DFT results

| Formula | Space group | Case | Theory | Bond length r(N–N) in the defect center [angstrom] |
|---|---|---|---|---|
| wurtzite AlN | P63mc | Y on Al's site next to interstitial N, charge -1, Cs symmetry | RPBE at r²SCAN's lattice | 1.496 |